Computed values

HSE06 predicts that tetragonal SrPd2As4 (space group I4/mmm, No. 139) has a density of states within about 0.4 eV of the Fermi level of 0.188 states/eV per atom, a shear modulus (Hill average) of 20.11 GPa, a Young's modulus (Hill average) of 55.53 GPa, an elastic constant C11 of 136.9 GPa, an elastic constant C12 of 41.50 GPa and an elastic constant C13 of 55.81 GPa.